Calculated properties

crystal  space group  system  theory  remark  result  observed
elemental silicon (Si)  -  -  HSEsol  -  computed band gap 1.08 eV  band gap = 1.11 eV (cubic)
H16As3PF4  No. 8  -  r²SCAN+D3(BJ)-ATM  -  computed band gap 5.65 eV  -
SbGaSe2Te  No. 160  nanosheet, 2 layers  PBE+D3(BJ)  doubtful  vacuum work function 4.15 eV  -
GeSi3C3Sn  P3m1  -  PET-OMat-S (machine-learned potential)  -  modulus of rigidity (Hill average) 80.28 GPa; Young's modulus E in the Hill approximation 199.8 GPa; elastic stiffness coefficient c11 219.7 GPa; elastic stiffness coefficient c12 69.20 GPa; elastic stiffness coefficient c13 76.75 GPa; elastic stiffness coefficient c33 300.1 GPa  -
arsenopyrite (iron arsenide sulfide)  -  (0 1 0) face, 11.2 Å film  DFT-PBEsol  doubtful  specific surface energy 1.48 J/m²  -
Hf2ZrTi2N5  Imm2  (010) surface, 6.6 Å film  r²SCAN+rVV10  doubtful: it includes the strain energy of another functional's geometry  specific surface energy 1.79 J/m²  -
carborundum (SiC)  No. 156  neutral Si vacancy defect (site 1 of 3), 24-atom cell, C-rich  DFT-PBEsol  doubtful: it includes the strain energy of another functional's geometry  defect formation energy 4.48 eV  -
wurtzite cadmium monosulfide  -  neutral interstitial Li atom, 36-atom cell, Cd-rich  PET-OMat-S (machine-learned potential)  -  defect formation energy -0.62 eV  -
CrNbC2  P-6m2  (11-20) surface, 4.4 Å film  PET-MAD-S 1.6 (machine-learned potential)  -  specific surface energy 2.99 J/m²  -
copper thiochromite (CuCr2S4)  No. 141  neutral interstitial O atom, 28-atom cell, from the pure elements  DFT-r2SCAN  doubtful: it includes the strain energy of another functional's geometry  defect formation energy 0.47 eV  -
Ga2AlBP4  Pm  -  DFT-PBEsol  -  formation energy from the elements -0.30 eV per atom  -
GaScMgO4 (11-20) surface  No. 160  8.3 Å film  DFT-PBE  -  conduction band minimum below the vacuum level 2.72 eV  -
AlCdAgSc  No. 216  -  DFT-PBEsol  -  a-axis length 6.643 Å; density 6.621 g/cm3; mean nearest-neighbour (NN) spacing 2.877 Å; shortest interatomic distance d_min 2.877 Å  -
Ga4Mo2Sc (1 0 1) surface  No. 139  4.1 Å film  DFT-PBE  -  DOS near EF (about ±0.2 eV) 0.671 states/eV per atom  -
HfCeN2  No. 123  -  DFT-PBEsol  -  a-axis length 3.363 Å; c 4.738 Å; density 10.74 g/cm3; mean nearest-neighbour (NN) spacing 2.369 Å; shortest interatomic distance d_min 2.369 Å  -
nickel thiogallate (NiGa2S4)  No. 164  nanosheet, 2 layers  MACE-MPA-0+D3(BJ) (machine-learned potential)  not the ground state  energy of cleavage 0.32 J/m²  -
W2SSeTe2  No. 156  P at the S position, 1 in 4  DFT-HSE06  doubtful  net spin magnetic moment per cell 0.500 μB; largest atomic spin magnetic moment 0.103 μB  -
Cd2SSe  No. 156  neutral Se self-interstitial, 36-atom cell, from the pure elements  DFT-PBE  -  defect formation energy 1.48 eV  -
NbMoSSe3  P3m1  neutral Mo-on-Se antisite (site 1 of 3), 24-atom cell  rev-vdW-DF2  -  DOS near EF (about ±0.4 eV) 0.513 states/eV per atom  -
GaAl2P2As (11-20) surface  No. 156  3.9 Å film  optB88-vdW  -  conduction band minimum below the vacuum level 3.84 eV  -
silver tetrachloroaluminate (AgAlCl4)  No. 12  nanosheet, 1 layer  PBE+D3(BJ)  -  formation energy from the elements -1.16 eV per atom  -
TiZrGe2Si2  No. 5  Cu at the Si position (14-fold site), 1 in 12  DFT-r2SCAN  -  DOS near EF (about ±0.4 eV) 0.401 states/eV per atom  -
rock salt hafnium(IV) carbide (0 0 1) surface  No. 225  13.9 Å film  DFT-r2SCAN  doubtful: it includes the strain energy of another functional's geometry  specific surface energy 1.84 J/m²  HfC (phase not stated): mean surface energy = 1.825 J/m² (1773 K, multiphase equilibrium)
Al5GaSb6  No. 6  neutral Sb vacancy defect (site 3 of 6), 24-atom cell  PBE0  doubtful  net spin magnetic moment per cell 0.000 μB; largest atomic spin magnetic moment 0.000 μB  -
Sb4Te5Se  P1  neutral Se-on-Te antisite (site 5 of 5), 30-atom cell, from the pure elements  SCAN  doubtful: it includes the strain energy of another functional's geometry  defect formation energy -0.25 eV  -
Pb6SSe2Te3  No. 12  -  DFT-PBEsol  -  shortest interatomic distance d_min 2.987 Å  -
ZnMgSSe (11-20) surface  No. 156  16.1 Å film  DFT-PBE  -  mean nearest-neighbour (NN) spacing 2.413 Å; vertical distance between the film's topmost and bottommost nuclei 14.89 Å; shortest interatomic distance d_min 2.289 Å  -
NiPdGeSi (1 1 0) surface  No. 25  7.1 Å film  DFT-r2SCAN  -  DOS near EF (about ±0.2 eV) 0.374 states/eV per atom  -
MnP-type nickel monosilicide (0 0 1) surface  -  8.3 Å film  revPBE  doubtful: it includes the strain energy of another functional's geometry  specific surface energy 1.94 J/m²  -
ZnSiS3 (0 1 0) surface  No. 9  16.7 Å film  HSE06@PBE  -  computed band gap 2.75 eV  -
Al2GeSiO7  No. 8  -  MACE-MPA-0 (machine-learned potential)  -  mean atomic volume 10.8 Å3/atom  -
AlGa3S6  No. 146  Sn at the Ga position (site 2 of 3), 1 in 9  MS2  doubtful: the moment doesn't fit the electron count, so bands are partly filled on this k-mesh  net spin magnetic moment per cell 0.738 μB; largest atomic spin magnetic moment 0.141 μB  -